Simulation summary

| formula | symmetry | case | functional | result |
|---|---|---|---|---|
| IrAl3 | P63/mmc | - | DFT (r2SCAN) | density 7.42 g/cm³; energy above competing phases -15 meV/atom; cohesive energy 5.22 eV/atom; states at Fermi level 0.22 per eV per atom |
| TbFeSi2 | P21/m | - | DFT (r2SCAN) | formation energy -0.6 eV per atom |
| TiV4O12 | P2_13 | element: O | r2SCAN+U | energy of a vacancy of O in a face 1.95 eV |
| Y4Sb3O | I-42d | - | DFT (r2SCAN) | volume 26 Å³ per atom |
| Be27TeS26 | F-43m | - | DFT (r2SCAN) | formation energy -1.2 eV per atom |
| Pb2AcBr2F5 | P6_3/mmc | - | r2SCAN+rVV10 | formation energy -2.9 eV per atom |
| InGaO3 | R-3 | - | the study of doping limits (r2SCAN, against HSE06's band edges) | n-type doping limit below the conduction-band bottom -1.11 eV; p-type doping limit above the valence-band top 1.36 eV |
| CoSc2SbI2 | P3m1 | spin polarization neglected | r2SCAN+rVV10 | volume 28 Å³ per atom |
| V8GaC4(31-1) | C2/m | - | r2SCAN+rVV10 | work function 4.2 eV |
| MgBe3S4 | I-42m | - | a calculation of effective masses (r2SCAN on HSE06's structure, without spin-orbit coupling) | holes' distance to the next band at their edge 0.00 eV |
| ZnAu2SiTe4 | I-4 | - | hybrid DFT (HSE06) | formation energy -0.2 eV per atom |
| GdPaO4 | Pmmn | - | DFT (r2SCAN) | bulk modulus 200 GPa |